Simulation summary

## hexagonal Sc3SiN2 (P63/mmc, hexagonal)
DFT (r2SCAN) results
net spin moment: 0.00 Bohr magnetons per atom

## Bi2Ge2Se5 (P-3m1)
r2SCAN+rVV10, without spin-orbit coupling, over all directions results
m_e*: 0.21 m_e

## Ba4Nb25O40 (P2/m), (100) surface
DFT-PBEsol results
vacuum work function: 3.07 eV

## cubic LiCd7 (Fm-3m, cubic)
DFT (r2SCAN) results
electrical resistivity due to phonon scattering at 300 K in the direction of highest conductivity (r²SCAN plus any spin-orbit coupling correction): 10.51 uOhm cm

## tetragonal ScRu4Sn3 (I4/mmm, tetragonal)
DFT (r2SCAN) results
r2SCAN resistivity of a square wire of width 8 nm at 300 K: 23.8 uOhm cm

## MAX-phase Mo2GaC
r2SCAN, from the Fermi surface results
⟨ħω_p⟩: 5.26 eV

## trigonal Mg3MnTe4 (P-3m1, trigonal)
r2SCANh results
formation energy: -0.95 eV/atom

## rhombohedral HfCu4Be (R3m, rhombohedral)
DFT (r2SCAN) results
mass density: 9.86 g/cc
energy above the convex hull of competing phases: -10 meV atom⁻¹
E_coh: 4.47 eV/atom
DOS at E_F: 0.07 per eV per atom